Calculated properties

| Crystal | System | Functional | Remark | Result |
|---|---|---|---|---|
| wurtzite GaN with La on 25% of the cation sites | stress-free, one quasi-random Ga36La12N48 cell, single domain | r2SCAN+rVV10 | not checked against measurements | piezoelectric tensor element e33 1.03 C/m2; piezoelectric tensor element e31 -0.74 C/m2; piezoelectric tensor element e15 -0.57 C/m2; effective thin-film piezoelectric coefficient e31,f -1.16 C/m2 |
| Zn-Hf co-doped wurtzite GaN with 16.7% Zn and 16.7% Hf on the cation sites | (0001) monodomain film, in-plane biaxial strain -2%, a single quasi-random Ga₃₂Zn₈Hf₈N₄₈ configuration | DFT-PBEsol | not checked against measurements | piezoelectric tensor element e33 0.91 C/m2; piezoelectric tensor element e31 -0.63 C/m2; piezoelectric tensor element e15 -0.38 C/m2; effective thin-film piezoelectric coefficient e31,f -0.98 C/m2 |
| In-doped wurtzite GaN with In on 33.3% of cation sites | (0001) monodomain film, in-plane biaxial strain +1%, a single quasi-random Ga₃₂In₁₆N₄₈ configuration | r2SCAN+rVV10 | not checked against measurements | piezoelectric tensor element e33 1.12 C/m2; piezoelectric tensor element e31 -0.42 C/m2; piezoelectric tensor element e15 -0.31 C/m2; effective thin-film piezoelectric coefficient e31,f -0.77 C/m2 |
| orthorhombic Pca2_1 ZrO₂ with Al and Y on 6.25% and 6.25% of the cation sites and compensating V_O on 3.12% of the O sites | no applied stress, random alloy modelled by one Zr₂₈Al₂Y₂O₆₂ SQS, single-domain, axis convention: 1 the longest axis, 3 parallel to P on the fluorite-referenced branch | DFT-r2SCAN | not checked against measurements; a more distorted form of the stress-free polar phase is lower | piezoelectric tensor element e33 -1.79 C/m2; piezoelectric tensor element e31 -1.82 C/m2; piezoelectric tensor element e32 -1.63 C/m2; piezoelectric tensor element e15 -0.25 C/m2; piezoelectric tensor element e24 0.80 C/m2 |
| Mg-doped wurtzite ZnO with Mg on 16.7% of cation sites | (0001) monodomain film, in-plane biaxial strain -3%, a single quasi-random Zn₄₀Mg₈O₄₈ configuration | DFT-r2SCAN | not checked against measurements | piezoelectric tensor element e33 0.96 C/m2; piezoelectric tensor element e31 -0.80 C/m2; piezoelectric tensor element e15 -0.62 C/m2; effective thin-film piezoelectric coefficient e31,f -1.22 C/m2 |
| noncentrosymmetric orthorhombic Pca2₁ polymorph of ZrO₂ | (101) film, equibiaxial strain +2%, single domain, long axis labelled 1, polarization axis labelled 3 with its sense taken from the fluorite parent | r2SCAN+rVV10 | not checked against measurements | piezoelectric tensor element e33 -1.70 C/m2; piezoelectric tensor element e31 -2.48 C/m2; piezoelectric tensor element e32 -1.92 C/m2; piezoelectric tensor element e15 -0.32 C/m2; piezoelectric tensor element e24 0.79 C/m2 |
| Pca21-phase ZrO₂ with scandium on 6.25% of its cation sites, 1.56% of its O sites vacant to compensate and a further 1.56% vacant without compensation | no applied stress, random alloy modelled by one Zr₃₀Sc₂O₆₂ SQS, single-domain, axis convention: 1 the longest axis, 3 parallel to P on the fluorite-referenced branch | r2SCAN+rVV10 | not checked against measurements | piezoelectric tensor element e33 -1.60 C/m2; piezoelectric tensor element e31 -1.22 C/m2; piezoelectric tensor element e32 -1.62 C/m2; piezoelectric tensor element e15 -0.16 C/m2; piezoelectric tensor element e24 0.75 C/m2 |
| polar orthorhombic (Pca21) ZrO₂ with Y on 6.25% of the cation sites and Nb on 6.25% of the cation sites | (001) film, 0% biaxial strain, Zr₂₈Y₂Nb₂O₆₄ SQS cell, single domain, axis 1 = long axis, axis 3 ∥ P (fluorite reference) | DFT-PBEsol | not checked against measurements | piezoelectric tensor element e33 -1.62 C/m2; piezoelectric tensor element e31 -1.72 C/m2; piezoelectric tensor element e32 -1.83 C/m2; piezoelectric tensor element e15 -0.27 C/m2; piezoelectric tensor element e24 0.83 C/m2 |
| La-doped wurtzite Al₀.₆₇Sc₀.₃₃N with La on 4.17% of cation sites | zero pressure, one Al₃₀Sc₁₆La₂N₄₈ SQS, single-domain state | DFT-HSE06 | not checked against measurements | piezoelectric tensor element e33 2.47 C/m2; piezoelectric tensor element e31 -0.68 C/m2; piezoelectric tensor element e15 -0.32 C/m2; effective thin-film piezoelectric coefficient e31,f -2.21 C/m2 |
| wurtzite AlN with Ca on 16.7% of the cation sites and Hf on 16.7% of the cation sites | (0001) film at -2% biaxial strain, one quasi-random Al32Ca8Hf8N48 cell, single domain | r2SCAN+rVV10 | not checked against measurements | piezoelectric tensor element e33 1.31 C/m2; piezoelectric tensor element e31 -0.83 C/m2; piezoelectric tensor element e15 -0.49 C/m2; effective thin-film piezoelectric coefficient e31,f -1.44 C/m2 |
| wurtzite Al0.75Sc0.25N with Hf on 12.5% of the cation sites and compensating vacancies on 4.17% of the cation sites | stress-free, one quasi-random Al28Sc12Hf6N48 cell, single domain | DFT-r2SCAN | not checked against measurements | piezoelectric tensor element e33 3.02 C/m2; piezoelectric tensor element e31 -0.62 C/m2; piezoelectric tensor element e15 -0.15 C/m2; effective thin-film piezoelectric coefficient e31,f -2.53 C/m2 |
| wurtzite ZnO doped with In (12.5% of cation sites), charge-compensated by cation vacancies (6.25% of cation sites) | zero pressure, one Zn₃₉In₆O₄₈ SQS, single-domain state | DFT-r2SCAN | not checked against measurements | piezoelectric tensor element e33 1.41 C/m2; piezoelectric tensor element e31 -0.44 C/m2; piezoelectric tensor element e15 -0.38 C/m2; effective thin-film piezoelectric coefficient e31,f -1.24 C/m2 |
| polar orthorhombic (Pca21) HfO2 with Ce on 6.25% of the cation sites | (001) film at 0% biaxial strain, one quasi-random Hf30Ce2O64 cell, single domain, axis 1 the long one and 3 along the polarization as counted from fluorite | r2SCAN+rVV10 | not checked against measurements | piezoelectric tensor element e33 -1.48 C/m2; piezoelectric tensor element e31 -1.55 C/m2; piezoelectric tensor element e32 -1.46 C/m2; piezoelectric tensor element e15 -0.20 C/m2; piezoelectric tensor element e24 0.64 C/m2 |
| Cd-doped wurtzite ZnO with Cd on 8.33% of cation sites | zero pressure, one Zn₄₄Cd₄O₄₈ SQS, single-domain state | DFT-PBEsol | not checked against measurements; the gap is narrow, which makes responses unsure | piezoelectric tensor element e33 1.28 C/m2; piezoelectric tensor element e31 -0.65 C/m2; piezoelectric tensor element e15 -0.50 C/m2; effective thin-film piezoelectric coefficient e31,f -1.33 C/m2 |
| Dy-doped wurtzite AlN with Dy on 4.17% of cation sites | zero pressure, one Al₄₆Dy₂N₄₈ SQS, single-domain state | DFT-r2SCAN | not checked against measurements | piezoelectric tensor element e33 1.51 C/m2; piezoelectric tensor element e31 -0.59 C/m2; piezoelectric tensor element e15 -0.33 C/m2; effective thin-film piezoelectric coefficient e31,f -1.06 C/m2 |
| orthorhombic Pca2_1 ZrO₂ with Y and Sc on 6.25% and 6.25% of the cation sites and compensating V_O on 3.12% of the O sites | no applied stress, random alloy modelled by one Zr₂₈Y₂Sc₂O₆₂ SQS, single-domain, axis convention: 1 the longest axis, 3 parallel to P on the fluorite-referenced branch | DFT-HSE06 | not checked against measurements; a more distorted form of the stress-free polar phase is lower | piezoelectric tensor element e33 -0.77 C/m2; piezoelectric tensor element e31 -0.82 C/m2; piezoelectric tensor element e32 -1.41 C/m2; piezoelectric tensor element e15 -0.05 C/m2; piezoelectric tensor element e24 0.66 C/m2 |
| Pca2₁ HfO₂ with 12.5% Ti on the cation sites | (001) film, +2% biaxial strain, Hf₂₈Ti₄O₆₄ SQS cell, single domain, axis 1 = long axis, axis 3 ∥ P (fluorite reference) | DFT-PBEsol | not checked against measurements | piezoelectric tensor element e33 -2.82 C/m2; piezoelectric tensor element e31 -5.44 C/m2; piezoelectric tensor element e32 -3.07 C/m2; piezoelectric tensor element e15 -0.86 C/m2; piezoelectric tensor element e24 0.39 C/m2 |
| wurtzite AlN with Zn on 4.17% of the cation sites and O on 4.17% of the anion sites | zero pressure, one Al₄₆Zn₂N₄₆O₂ SQS, single-domain state | DFT-HSE06 | not checked against measurements | piezoelectric tensor element e33 1.51 C/m2; piezoelectric tensor element e31 -0.57 C/m2; piezoelectric tensor element e15 -0.32 C/m2; effective thin-film piezoelectric coefficient e31,f -1.01 C/m2 |
| polar orthorhombic (Pca21) Hf0.5Zr0.5O2 with Sc on 6.25% of the cation sites and W on 3.12% of the cation sites | stress-free, one quasi-random Zr15Hf14Sc2WO64 cell, single domain, axis 1 the long one and 3 along the polarization as counted from fluorite | DFT-r2SCAN | not checked against measurements | piezoelectric tensor element e33 -1.50 C/m2; piezoelectric tensor element e31 -2.31 C/m2; piezoelectric tensor element e32 -1.78 C/m2; piezoelectric tensor element e15 -0.37 C/m2; piezoelectric tensor element e24 0.65 C/m2 |
| Mg-Zr co-doped wurtzite AlN with 25% Mg and 25% Zr on the cation sites | zero pressure, one Al₂₄Mg₁₂Zr₁₂N₄₈ SQS, single-domain state | DFT (LDA) | not checked against measurements | piezoelectric tensor element e33 3.61 C/m2; piezoelectric tensor element e31 -0.83 C/m2; piezoelectric tensor element e15 -0.27 C/m2; effective thin-film piezoelectric coefficient e31,f -4.09 C/m2 |
| Ga-doped wurtzite Al₀.₆₇Sc₀.₃₃N with Ga on 25% of cation sites | zero pressure, one Al₂₀Sc₁₆Ga₁₂N₄₈ SQS, single-domain state | DFT-HSE06 | not checked against measurements | piezoelectric tensor element e33 2.17 C/m2; piezoelectric tensor element e31 -0.66 C/m2; piezoelectric tensor element e15 -0.25 C/m2; effective thin-film piezoelectric coefficient e31,f -1.91 C/m2 |
| wurtzite Al₀.₇₅Sc₀.₂₅N doped with Si (6.25% of cation sites), charge-compensated by cation vacancies (2.08% of cation sites) | (0001) monodomain film, in-plane biaxial strain +3%, a single quasi-random Al₃₂Sc₁₂Si₃N₄₈ configuration | DFT (LDA) | not checked against measurements; functionals disagree widely | piezoelectric tensor element e33 4.15 C/m2 |
| Sc-doped wurtzite GaN with Sc on 33.3% of cation sites | (0001) monodomain film, in-plane biaxial strain +3%, a single quasi-random Ga₃₂Sc₁₆N₄₈ configuration | DFT-PBEsol | not checked against measurements | piezoelectric tensor element e33 2.86 C/m2; piezoelectric tensor element e31 -0.39 C/m2; piezoelectric tensor element e15 -0.10 C/m2; effective thin-film piezoelectric coefficient e31,f -2.35 C/m2 |
| wurtzite GaN with La on 8.33% of the cation sites | stress-free, one quasi-random Ga44La4N48 cell, single domain | DFT-PBEsol | not checked against measurements | piezoelectric tensor element e33 0.93 C/m2; piezoelectric tensor element e31 -0.49 C/m2; piezoelectric tensor element e15 -0.36 C/m2; effective thin-film piezoelectric coefficient e31,f -0.78 C/m2 |